Computed values

Within LAK on r2SCAN geometries, an O atom (bonded to 2 In and 1 Ga; 3.12 Å from the defect) at interstitial H (charge -1; as H on metal; nearest metals Ga at 1.6 Å, Ga at 2.0 Å, Ga at 2.8 Å, In at 3.2 Å and In at 3.2 Å) in amorphous In-Ga oxide (In:Ga = 1:1) (remark: such values missed their lab check; a learned potential made the glass; usually not the lowest form at this charge) is found to have a ¹⁷O quadrupole coupling constant (C_Q) of 5.62 MHz.
the gas-phase reaction Zn(OH) → Zn + OH was studied in CCSD(T)//PBE0-D3(BJ) (remark: not checked against measurements), where its BDE_298 equals 178.5 kJ mol⁻¹.
the protolytic cleavage of a ligand from WF₆ by (CH₃)₂NNH₂ yielding W(CH₃N(CH₃)NH)F₅ and HF in the gas phase was studied in ωB97X-D3(BJ), where its activation entropy at 298 K and 1 bar relative to the separated reactants on the singlet surface equals -186.7 J/(mol K) and its ZPVE term in the enthalpy barrier for the singlet channel with respect to infinitely separated reactants equals -1.2 kJ mol⁻¹.
Within rev-vdW-DF2//r2SCAN+rVV10, the etch step *Hf + *OH + HF(g) → *Hf-F + H2O(g) (HF turning OH into H2O; once the site has reacted with 1 HF) on unmodified (001) face of monoclinic-phase HfO₂ (1.06 nm² cell) (remark: not checked against measurements; a lower path may exist; the surface is metastable, as it has a lower form) is found to have an energy barrier from the adsorbed state of 0.62 eV, an E_TS relative to the separated reactants of -0.07 eV and a backward barrier from the adsorbed product state of 0.63 eV.
Substitutional aluminum on the hafnium site in ordered Hf₀.₅Zr₀.₅O₂ (space group Pc, No. 7) (polar orthorhombic phase, Hf and Zr in alternate (001) planes, charge +1, spin 1, about C1 symmetry) was studied in DD-PBE0 on HSE06 geometries (remark: a lower, rearranged state exists), where its net spin magnetization summed over all Al sites equals -0.01 electrons, its net spin magnetization summed over all Hf sites equals -0.03 electrons, its net spin magnetization summed over all O sites equals 2.06 electrons and its net spin magnetization summed over all Zr sites equals -0.03 electrons.
Within transition-state theory on CCSD(T)//PBE0-D3(BJ), the gas-phase reaction VBr4 + H2O → VBr3(OH) + HBr (remark: not checked against measurements; the barrier from the reactants' complex may be much higher) is found to have a lg(k′/s⁻¹) at 200 °C and 100 Pa coreactant partial pressure, pseudo-first-order of -2.4, a lg(k′/s⁻¹) at 300 °C and 100 Pa coreactant partial pressure, pseudo-first-order of -1.4 and a lg(k′/s⁻¹) at 400 °C and 100 Pa coreactant partial pressure, pseudo-first-order of -0.7.
Within r2SCAN + a Boltzmann size-effect model, ScGe (space group Cmcm, No. 63) ((001) top surface, current along [100], single crystal with fully diffuse surfaces) (remark: not checked against measurements; its bulk resistivity comes from a calculation that missed its lab check) is found to have a ρ(295 K) of a square wire, w = h = 5 nm of 200 μΩ-cm, a ρ(295 K) of a square wire, w = h = 10 nm of 129 μΩ-cm and a ρ(295 K) of a square wire, w = h = 20 nm of 94.4 μΩ-cm.
Within ωB97M-V/SMD//B3LYP-D4, the first transition state in the aqueous cleavage of the Si-Sn bond of Si(OH)3-SnH3 (a cluster model of SiGeSn) by OH⁻ (3 further explicit waters, etchant at 1 mol/L, associative path; at this point: Si-O forms and H transfer) is found to have a Wiberg bond order (WBO) of the silicon–tin bond to the leaving group of 0.87, an IAO atomic charge at the Si centre of 1.48 e, a leaving Sn atom charge (IAO) of 0.40 e and a Wiberg bond order of the Si–O bond being formed of 0.18.
gaseous ReI5 (name: rhenium pentaiodide) was studied in B2GP-PLYP-D3(BJ)//ωB97X-D3(BJ) (remark: not checked against measurements; includes a large, rough spin-orbit shift), where its vertical ionization energy equals 8.23 eV.
Within ωB97M-V//ωB97X-D3(BJ), the gas-phase DEA reaction ZrOCl₂ + e⁻ → ZrCl₂ + O⁻ (remark: not checked against measurements) is found to have a thermochemical onset at 0 K of 6.08 eV.
The reaction IMe → C5H7N2* + H* (by C-H scission; IMe = 1,3-dimethylimidazol-2-ylidene) on clean Mo(110) (1.12 nm² cell) was studied in r2SCAN+rVV10, where its net Bader charge of the reacting C atom at the TS equals 0.22 e and its net Bader charge of the reacting H atom at the TS equals -0.20 e.
the reaction RhH(PF3)4(g) + 2 SiH3Cl(g) → RhSi(s) + 4 PF3(g) + SiCl2(g) + 7/2 H2(g) was studied in RPBE//rev-vdW-DF2 (remark: this method missed its lab check, putting depositions too far uphill), where its electronic contribution to the reaction energy equals 1.24 eV, its reaction free energy at 200 °C with each gas at 1 bar equals -2.79 eV, its reaction free energy at 300 °C with each gas at 1 bar equals -3.54 eV and its reaction free energy at 400 °C with each gas at 1 bar equals -4.28 eV.
Within optB88-vdW//r2SCAN+rVV10, the reaction O-H* + MoO2Cl2 → O-MoO2Cl* + HCl on amorphous MoO₃ with 4.1 × 10¹⁴ OH/cm² (model of Mo native oxide) (1.46 nm² cell) (remark: not checked against measurements; one patch of a glass that a learned potential made) is found to have a reaction energy to the fully separated products, referenced to the separated reactants of -0.05 eV.
Within r2SCAN+rVV10, polar orthorhombic (Pca21) HfO2 with Zr on 50% of the cation sites, with the dopants filling adjacent cation planes in turn, normal to the polar phase's c axis (stress-free, Hf16Zr16O64 cell, lowest unconstrained path found for polarization reversal in 32 formula units) (remark: not checked against measurements) is found to have a polarization reversal barrier of 56.7 meV per formula unit.
Within PBE0-D3(BJ)//ωB97X-D3(BJ), dissociative electron attachment to gas-phase GaCl₃(py) yielding Cl⁻ and GaCl₂(py) (py: pyridine) (remark: not checked against measurements) is found to have a thermochemical onset at 0 K of 0.91 eV.
The reaction SiH2* → SiH* + H* (decomposition of an adsorbed fragment; the group's H moves to a surface Si atom that is two bonds from its site) bridging the two atoms of one dimer (Si and Si) on otherwise clean Si(001)-(2×1) with one subsurface Ge atom directly below the reaction site (2.36 nm² cell) was studied in RPBE//r2SCAN+rVV10 (remark: r2SCAN+rVV10 missed its lab check on barriers; the path was followed in a higher electronic state), where its forward activation energy equals 1.01 eV and its reverse reaction barrier equals 0.82 eV.